First-principles data

ordered CsRbTe0.5Se0.5 in #74; r2SCAN; mean distance from Se to its 8 nearest neighbours 3.614 Å